DFT results

| Compound | Space group | System | Functional | Result |
|---|---|---|---|---|
| PdNiGe | P4/nmm | - | WC | density of states within about 0.4 eV of the Fermi level 0.226 states/eV per atom |
| triclinic Pt4Cu5Ge | No. 2 | neutral Pt vacancy (next to 7 Cu, 2 Ge and 3 Pt), 30-site supercell, all Δμ = 0 relative to the elemental phases | PET-OMat-S (machine-learned potential) | formation energy 1.33 eV |